Crystal	Space group	Case	Functional	Remark	Result
ordered In0.25Ga0.75Sb	P-43m, #215	-	mBJ	-	mh* (harmonic average over directions) 0.085 m_e
ScInO3	R32, #155	-	PBEsol	doubtful	mh* (harmonic average over directions) 1.380 m_e
ordered ZrSi0.5Ge0.5O4	Pmmm, #47	-	PBE	-	mh* (harmonic average over directions) 2.485 m_e
magnesium metagermanate	C2/m, #12	-	LDA	doubtful	mh* (harmonic average over directions) 7.090 m_e
TiSnSi2O8	Pm, #6	-	PBEsol	-	mh* (harmonic average over directions) 1.587 m_e
rhombohedral antimony(III) iodide	R-3, #148	-	TASK	-	mh* (harmonic average over directions) 4.085 m_e
Ca6N2SbAs	Fm-3m, #225	-	r²SCAN	-	mh* (harmonic average over directions) 0.229 m_e; Ca3NSb–Ca3NAs mixing energy (Pm-3m endmembers as reference) 5.175 meV/atom
ordered Hf0.5Zr0.5O2	P21, #4	-	PBEsol	doubtful	mh* (harmonic average over directions) 2.684 m_e
ordered Al1.5In0.5BPAs2	C2, #5	-	PBE	-	mh* (harmonic average over directions) 0.263 m_e; In2BPAs2–Al2BPAs2 mixing energy (I-4m2 endmembers as reference) 4.659 meV/atom
KInTe2	I4/mcm, #140	-	r²SCAN	-	mh* (harmonic average over directions) 0.637 m_e
ordered Cs0.5Rb0.5TlBr0.5Cl2.5	Imm2, #44	-	PBEsol+D3(BJ)	doubtful	mh* (harmonic average over directions) 0.518 m_e
SnGe2O6	C2, #5	-	PBEsol	doubtful	mh* (harmonic average over directions) 5.236 m_e
antimony(III) sulfide	R-3m, #166	free-standing 2D crystal, thickness of 3 layers	r²SCAN+D3(BJ)	-	mh* (harmonic average over directions) 2.973 m_e
ordered CdS0.125Se0.125Te0.75	Pmm2, #25	-	AM05	-	mh* (harmonic average over directions) 0.145 m_e
Ge3Sb2Se2STe3	Cm	-	r²SCAN	doubtful	mh* (harmonic average over directions) 0.127 m_e
3R-MoSSe	-	free-standing 2D crystal, thickness of 3 layers	LDA	-	mh* (harmonic average over directions) 0.942 m_e